DFT results

1. pristine C54 TiSi₂(001), C atom (in C6H7; bonded to 3 H and C) of reacted Pt(MeCp)Me3 (split into C3H9Pt (on Si and Ti) and C6H7 (on Ti)), coverage 0.64 per nm²: r²SCAN ΔSCF on r²SCAN+rVV10 geometries (remark: its lab check passed, but had no case like this; the thin slab distorts; the surface is metastable, as it has a lower form; other products may be lower) Fermi-referenced C 1s XPS binding energy calibrated to a single measured peak 285.27 eV
2. gas-phase ligand-exchange reaction Ga(CH₃)₃ + SiH₂I₂ → Ga(CH₃)₂I + SiH₂ICH₃: r²SCAN-D4//ωB97X-D3(BJ) (remark: not checked against measurements) enthalpy change from reactants to products at 298 K -90.2 kJ/mol
3. m-hafnium dioxide, N-N pair (NO–NO), charge +2, spin 1, on the O site with 3 Hf at a mean 2.08 Å and the O site with 3 Hf at a mean 2.08 Å, about C1 symmetry, nucleus: Hf with 6 O at 2.06 to 2.22 Å and 1 N at 2.26 Å, 2.26 Å from the atom with the most spin: HSE06 Voronoi spin population of the atom 0.033 electrons, integrated s spin density inside the atomic PAW sphere 0.002 electrons, spin-up minus spin-down p occupation in the atom's PAW sphere 0.004 electrons, atomic d spin population ρ_d (PAW sphere) 0.022 electrons
4. a 6-atom Ni cluster on monolayer WS2, lowest form found, unreacted with the surface: HSE06+D3(BJ)//r²SCAN+rVV10 (remark: the same calculation in r2SCAN+rVV10 missed its lab check) E_b/n relative to isolated gas-phase atoms (positive = bound) 2.34 eV, splitting energy into 4-atom + 2-atom adsorbed clusters 0.33 eV
5. bare W(110), ordered monolayer of the phosphonic acid C10H6F17O3P (R-PO(OH)2 → RPO3* + H2, R = 1H,1H,2H,2H-perfluorodecyl), 2.83 molecules per nm², 1 per cell: rev-vdW-DF2 (remark: this kind of calculation missed its lab check) coating thickness t (highest atom of the surface before coating to highest atom of the monolayer, H ignored) 13.1 Å
6. amorphous InGaZnO4, Ga atom (with a share of the trapped electrons; neighbours O at 1.96, 2.05 and 2.11 Å; nearest metal Zn at 2.54 Å; 3.35 Å from the defect) at an O vacancy (charge 0; the missing O was bonded to 2 Ga and 1 Zn; nearest metals Ga at 1.1 Å, Zn at 2.1 Å, Ga at 2.8 Å, Ga at 3.0 Å and Ga at 3.2 Å): HSE06 on r²SCAN geometries (remark: such values missed their lab check; a learned potential made the glass) ⁷¹Ga quadrupolar coupling constant C_Q -32.1 MHz, η_Q 0.52
7. yttrium- and gadolinium-doped Pca2_1 Hf₀.₅Zr₀.₅O₂ with the two dopants on 3.12% and 3.12% of the cation sites respectively and 1.56% of the O sites vacant for charge compensation, stress-free, one quasi-random Hf15Zr15YGdO63 cell, lowest unconstrained path found for polarization reversal in 32 formula units: LDA (remark: not checked against measurements) polarization reversal barrier 36.6 meV per formula unit
8. rutile TiO2 (P42/mnm), Ga on Ti's site: HSE06 (remark: the host's gap is unsure; not checked against measurements) ε(+1/-1) − E_v 0.42 eV, E_c − ε(+1/-1) 2.99 eV
9. corundum (aluminium oxide), Cr replacing Al (CrAl): r²SCAN with HSE06 band edges (remark: a further charge may be stable; a charge may not be stable; this method missed its lab check) lowest stable charge state -2 e
10. interstitial H atom in the subsurface layers of the Co/Si-terminated CoSi(100) slab, 1.3 H atoms/nm², most stable site 2.15 to 4.3 Å deep: BEEF-vdW on rescaled rev-vdW-DF2 geometries (remark: the same calculation in rev-vdW-DF2 missed its lab check on pure metals; the clean slab may be magnetic) hydrogen absorption energy E_abs referenced to gas-phase 1/2 H₂ (negative values are exothermic) 0.97 eV
11. gas-phase ion-pair process e⁻ + ZrCl(NH₂) → ZrCl⁺ + NH₂⁻ + e⁻: PBE0-D3(BJ)//ωB97X-D3(BJ) (remark: not checked against measurements; a ground state's spin is unsure) thermodynamic threshold energy at 0 K 10.43 eV
12. HfZrO4 (Pc), vacancy of O next to a vacancy of O, polar orthorhombic phase, Hf and Zr in alternate (001) planes, charge -2, on the O site with 2 Hf at 2.04 to 2.13 Å and 1 Zr at 2.17 Å and the O site with 2 Hf at 2.13 to 2.25 Å and 2 Zr at 2.13 to 2.26 Å, atom: O with 2 Hf at 2.06 to 2.15 Å and 2 Zr at 2.06 to 2.82 Å, 4.4 Å from the defect: r²SCAN ΔSCF (remark: such values missed their lab check) O 1s binding energy shift with respect to the corresponding site in the pristine bulk -0.64 eV, O 1s XPS chemical shift vs. the mean of all oxygen sites in the defect-free crystal -0.43 eV, O 1s BE shift due to initial-state effects, relative to the same lattice site in the pristine bulk -0.62 eV, screening contribution to the O 1s binding-energy shift with respect to the corresponding site in the pristine crystal -0.02 eV
13. initially clean α-MoO₃(010) surface after adsorption of 1.5 HF molecules per nm², 1.29 nm² cell: RPBE//r²SCAN+rVV10 (remark: the slab may be too thin) vacuum-level shift ΔE_vac from the unmodified surface, with the slab-interior potential as reference 0.00 eV
14. bare Mo(110), surface Mo atom (bonded to 10 Mo, and to C and Al of the adsorbate; 0.1 Å above the adsorbate-free surface's top heavy atom) beside the adsorbed product of the step AlMe2* → AlMe* + Me* (earlier: AlMe3 monomer dissociates at its bond to Me), coverage 0.89 per nm²: r²SCAN ΔSCF on r²SCAN+rVV10 geometries (remark: its lab check passed, but had no case like this; the product may have lower forms) Fermi-referenced Mo 3d5/2 XPS binding energy calibrated to a single measured peak 227.83 eV, Mo 3d5/2 CLS relative to the substrate component -0.07 eV, initial-state component of the Mo 3d5/2 binding energy shift with respect to the substrate line 0.02 eV, final-state contribution to the Mo 3d5/2 core-level shift relative to the substrate peak -0.09 eV
15. a stack of MoSe2, MoSe2 and WSe2 (bottom to top) in AbA BaB AbA stacking, sites lettered from the bottom, anions in capitals, strained to a common lattice: LDA (remark: not checked against measurements) a 3.247 Å, Δφ (electrostatic potential in vacuum, above minus below) 44.9 mV, out-of-plane dipole moment per unit area P_2D (positive upward) 0.398 pC/m
16. H interstitial in amorphous In-Ga-Zn-O (In:Ga:Zn = 2:1:2), 161-atom sample no. 1: DD-PBE0 + transition-state theory with r²SCAN prefactors (remark: a learned potential made the glass; the activation energy is too high, to judge by measurements) log10 of the defect diffusivity in cm²/s, charge +1, 100 °C -16.2, log10 of the defect diffusivity in cm²/s, charge +1, 200 °C -12.9, log10 of the defect diffusivity in cm²/s, charge +1, 300 °C -10.8, log10 of the defect diffusivity in cm²/s, charge +1, 400 °C -9.4
17. H at the asymmetric 52.2° grain boundary (3 -4 0)/(2 -11 10) (Σ75) in fcc Cu, lowest arrangement found, 2.09 solute atoms per nm²: RPBE (remark: not checked against measurements; the solute changed the boundary's structure; may depend on the cell's size) average segregation energy per solute atom (reference: most stable site in bulk Cu, negative if bound) -0.30 eV
18. electron-impact fragmentation of HNSi gas into the anion NH⁻ and the atomic cation Si⁺, parent molecule: iminosilylene: PBE0-D3(BJ)//ωB97X-D3(BJ) (remark: not checked against measurements) thermodynamic threshold energy at 0 K 14.22 eV
19. Al7BN8 (Cm, no. 8), substitutional Zn impurity at the B site, an ordered alloy, with the pure elements as reservoirs: r²SCAN with HSE06 band edges (remark: not converged with the cell's size; not checked against measurements) formation energy with the Fermi level at midgap 0.11 eV, favored charge state for the Fermi level at the gap center -1 e
20. metallic rhodium (Fm-3m), substrate-free layer, 1.76 nm thick, parallel to the (111) plane, 8 atomic layers, 300 K, current along [1-21]: PBEsol on rescaled r²SCAN geometries (remark: not checked against measurements; the relaxation wasn't fully converged; functionals differ widely on its moments) G_ball/W 39.6 G₀/nm, Sharvin conductance per unit cross section G_Sh/A 1.76 ×10¹⁵ S/m², area-normalized ballistic conductance relative to bulk 0.758, conductivity relative to bulk at the same constant relaxation time 0.642
21. perovskite phase of CaTiO₃, (110) film clamped to the lattice of SrRuO3, space group Pna21, pseudocubic axes a ≤ b, single domain at 0 K and fixed strain: PBEsol (remark: the same calculation in r2SCAN+rVV10 missed its lab check; the cell is polar, so this may be a frozen ferroelectric's response; r2SCAN+rVV10 overestimates undoped CaTiO3's permittivity) orientationally averaged static dielectric constant 148, total (electronic + ionic) out-of-plane dielectric constant 186, static dielectric constant along a 195, static permittivity ε_b 195, static permittivity parallel to the c axis 55.9
22. amorphous indium zinc oxide with an atomic In:Zn ratio of 1:2, O atom (neighbours Zn at 1.97 Å (which has 4 O), Zn at 2.03 Å (5 O), In at 2.18 Å (5 O), In at 2.26 Å (6 O); 2.44 Å from the defect) at interstitial H (charge 0; as H on metal; nearest metals Zn at 1.7 Å, Zn at 1.8 Å, In at 2.3 Å, In at 2.7 Å and Zn at 3.5 Å): LAK on r²SCAN geometries (remark: a learned potential made the glass; this form is never the stable one in HSE06) isotropic hyperfine interaction constant of the ¹⁷O nucleus -29.6 MHz, ¹⁷O HFC tensor principal value of least magnitude -16.8 MHz, ¹⁷O hyperfine principal value (intermediate in magnitude) -16.9 MHz, ¹⁷O hyperfine coupling A_zz (largest-magnitude principal value) -55.1 MHz
23. wurtzite-structure Al₀.₇₅Sc₀.₂₅N with 4.17% of its cation sites occupied by Gd, stress-free, one quasi-random Al34Sc12Gd2N48 cell, single domain: r²SCAN+rVV10 clamped-ion contribution to the piezoelectric constant e33 -0.52 C m⁻², ionic contribution to the piezoelectric coefficient e33 2.70 C m⁻², clamped-ion C33 378 GPa
24. amorphous indium gallium zinc oxide with an atomic ratio of In:Ga:Zn = 2:1:3, Zn atom (neighbours O at 1.93, 1.95, 1.98 and 2.36 Å; H at 1.78 Å; nearest metal Zn at 2.69 Å; 1.78 Å from the defect) at interstitial H (charge 0; as H on metal; nearest metals Zn at 1.7 Å, Zn at 1.8 Å, Zn at 2.1 Å, Zn at 3.5 Å and Ga at 3.5 Å): r²SCAN (remark: a learned potential made the glass; the structure isn't a minimum in HSE06; this form is never the stable one in HSE06) local s spin magnetization inside the PAW sphere -0.008 electrons, on-site p spin magnetisation within the PAW radius -0.005 electrons, spin-up minus spin-down d occupation in the atom's PAW sphere 0.049 electrons
25. gold (Fm-3m), cleavage fracture on a (111) plane decorated with Sn_Au substitutional defects, 3.39 Sn per nm² or 1 per 4 primitive cells of the plane, neutral cell, cut between atomic planes 2.38 Å apart: PBEsol on rescaled r²SCAN geometries (remark: not checked against measurements) relaxed cleavage energy (sum over both faces) 1.587 J m-2
26. clean Si(001)-(2×1), reaction SiH2Cl2(g) → SiHCl2* + H* (dissociative adsorption) at neighbouring atoms of two dimers in one row (bare Ge and bare Ge), 2.36 nm² cell: HSE06-D3(BJ)//r²SCAN+rVV10 (remark: r2SCAN+rVV10 missed its lab check on barriers; a state with two lone dangling bonds may have a lower, spin-polarized form) activation energy from the adsorbed state 0.52 eV, apparent activation energy (TS relative to the separated reactants) -0.08 eV, barrier for the reverse reaction 1.69 eV, overall reaction barrier, maximum energy rise from any state to a subsequent state 0.52 eV
27. reaction HNC(g) + e⁻ → CN⁻(g) + H(g), parent molecule: hydrogen isocyanide: PBE0-D3(BJ)//ωB97X-D3(BJ) (remark: not checked against measurements) thermodynamic threshold energy at 0 K 0.95 eV
28. Ru(0001) with 1 ML of H in fcc sites, O atom (in H2O2; bonded to H and O; donating an H bond to O) of reacted O3 (split into H2O2 (with H2 from the slab, on Ru) and O (on Ru)), coverage 0.99 per nm²: r²SCAN+rVV10 (remark: other products may be lower) d_O-H 0.99 Å, internuclear distance of the oxygen-oxygen bond 1.45 Å, H···O distance as donor D in D–H···O 1.70 Å, height relative to the topmost heavy atom of the surface before adsorption 3.3 Å
29. the gas-phase dissociative electron attachment e⁻ + BCl2(NHtBu) → BCl2⁻ + NHtBu: r²SCAN-D4//ωB97X-D3(BJ) (remark: not checked against measurements) thermodynamic threshold energy at 0 K 4.09 eV
30. gaseous RhH(chd), name: (1,3-cyclohexadiene)hydridorhodium: B2GP-PLYP-D3(BJ)//ωB97X-D3(BJ) (remark: not checked against measurements) vertical IE 7.59 eV, adiabatic ionisation potential (AIP) for forming the rearranged cation 6.78 eV, vertical first electron affinity 0.40 eV, adiabatic electron affinity 0.64 eV, anion VDE 0.85 eV
31. Ca/Hf co-substituted wurtzite GaN with cation-site fractions of 8.33% Ca and 8.33% Hf, (0001) film at +2% biaxial strain, one quasi-random Ga40Ca4Hf4N48 cell: r²SCAN+rVV10 (remark: not checked against measurements) electromechanical coupling factor kt² 7.0 %
32. one S atom on free-standing monolayer h-BN with a single N vacancy, the relaxed defect's two sides differ, and one is called the upper: RPBE-D3(0) on r²SCAN+rVV10 geometries (remark: r2SCAN+rVV10 missed the one such barrier measured; only between two bound sites, not for getting free; leaving the opening costs more; partly strain, at r2SCAN+rVV10's lattice constant) barrier to pass through the sheet from where it lands (from above) 2.12 eV, barrier to pass through the sheet from where it lands (from below) 2.12 eV